Calculated properties

B2 iron monosilicide, +3% biaxial strain in the (001) plane, other dimensions held
functional: DFT-r2SCAN
strain energy Es: 34.50 meV per atom
direction-averaged in-plane stress σip (positive for tension): 16.95 GPa

MgCdHgSe3 [P-4m2]
functional: DFT-PBEsol
reciprocal of the direction-averaged inverse hole effective mass: 0.174 m_e
G_Hill: 14.78 GPa
VRH Young's modulus: 40.36 GPa
elastic stiffness coefficient c11: 75.93 GPa
elastic stiffness coefficient c12: 31.74 GPa

AuIn [C2/m, No. 12]
functional: DFT-PBEsol
average DOS within approximately ±0.2 eV of the Fermi level: 0.354 states/eV per atom
mean carrier speed at the Fermi energy: 12.74 10⁵ m/s
G_Hill: 10.07 GPa
VRH Young's modulus: 28.31 GPa
Hill-averaged Poisson ratio: 0.406
polycrystalline longitudinal sound velocity: 2.313 km/s

Co2Sn3Pb [Fmm2, No. 42], at 8 GPa
functional: MS0
average DOS within approximately ±0.2 eV of the Fermi level: 0.385 states/eV per atom